Calculated properties

one-shot HSE06 on r²SCAN+rVV10 orbitals and geometries run on freestanding Hf₀.₅Zr₀.₅O₂ membrane with (111) faces and 3 cation layers, derived from the monoclinic P21/c polymorph, Hf and Zr in alternate planes, bare (remark: this method missed its lab check; the k-mesh can miss a band edge) finished: ionisation energy from the bulk band edge (mean of both faces) = 8.02 eV
HSE06 on r²SCAN+rVV10 geometries run on a free-standing (001) film of 6 cation layers cut from monoclinic (P21/c) HfO2, with 2 × (O replaced by NH) on each face per 26 Å² cell (remark: this method missed its lab check; sensitive to the arrangement of H; the k-mesh can miss a band edge) finished: ionisation energy from the bulk band edge (mean of both faces) = 6.46 eV
one-shot HSE06 on r²SCAN+rVV10 orbitals and geometries run on freestanding (111)-oriented ZrO₂ thin film 4 cation layers thick, cut from the ferroelectric orthorhombic Pca2_1 phase, polar axis c, with 1 × (F⁻ added on the positive face and O replaced by F on the negative face) per 46 Å² cell (remark: not checked against measurements; the k-mesh can miss a band edge) finished: surface ionization energy at the positive end of the polarization = 8.07 eV, VBM depth below the vacuum level of the negative polar face = 7.77 eV, Eea (positively polarised face) = 2.61 eV, electron affinity E_vac − EC on the side with negative bound polarization charge = 2.30 eV, computed band gap (counting any surface states) = 5.47 eV